First-principles data

According to TASK, a Si vacancy near the interface between SiO2 and relaxed Si0.5Ge0.5(001) (in the Si0.5Ge0.5, 3.3 Å away from interface 2, site bonded to 2 germanium and 2 silicon atoms) (remark: one site in one model; a nearby site is lower; a lower state of another sort isn't counted; includes a wider rearrangement of the stack; the same calculation in HSE06 missed its lab check) has a spacing of the (q/q−1) and (q+1/q) charge transition levels, U_eff = ε(q/q−1) − ε(q+1/q), at q = 0 of 0.90 eV and a spacing of the (q/q−1) and (q+1/q) charge transition levels, U_eff = ε(q/q−1) − ε(q+1/q), at q = -1 of 0.38 eV. According to r²SCAN, interstitial O near the interface of SiO2 on 4H-SiC(1-100) (0.1 Å into the amorphous SiO2 from interface 2, bonded to 1 C + 2 Si at charge +2, bonded to 2 Si at charge -2) (remark: one site in one model; its rebonding leaves an atom further out short of a bond; its depth differs with its charge; the same calculation in HSE06 missed its lab check) has a spacing of the (q/q−1) and (q+1/q) charge transition levels, U_eff = ε(q/q−1) − ε(q+1/q), at q = 0 of 2.05 eV and a spacing of the (q/q−1) and (q+1/q) charge transition levels, U_eff = ε(q/q−1) − ε(q+1/q), at q = -1 of -1.06 eV.